| crystal | space group | system | functional | remark | theoretical smallest direct gap [eV] |
|---|---|---|---|---|---|
| ScNi2TaO6 | R3 | - | MGGAC | - | 3.074 |
| C₁₈H₁₄O₂Se₂ | P1̄ | (001) biaxial strain, ε_∥ = +3%, ε_⊥ = 0 | r2SCAN50 | - | 4.110 |
| ordered PbS₀.₆₂₅Se₀.₃₇₅ | Cm | ordered Cm structure with 50% unlike-atom pairs | DFT-PBEsol | - | 0.198 |
| F6 N1 S2 Sb1 | C2/m | at 2 gigapascals | B3LYP | - | 3.865 |
| Al1 As1 S1 Si1 | P3m1 | - | DFT (LDA) | - | 1.856 |
| Ge6 S2 Se1 Te3 | C2/m | - | DFT-HSE06 | - | 0.493 |
| Hf1 I2 Te2 | P1̄ | - | vdW-DF3-opt1 | - | 0.918 |
| Al4Se4TeS | Pmm2 | - | M05-2X | - | 5.713 |
| Ba1 In1 O6 Sb1 Sr1 | F4̄3m | - | LAK | - | 2.299 |
| B1 Li1 Se2 | I4̄2d | uniaxial ε_[001] = -1.5%, ε_⊥ = 0 | rSCAN | - | 2.309 |
| Cs2HfF4Br2 | C2/m | - | DFT-r2SCAN | - | 5.633 |
| Li1 Na2 S4 Sb1 | I4̄ | - | DFT-r2SCAN | doubtful: it relaxed to a cell whose proportions differ from the given one's by over 8% | 2.812 |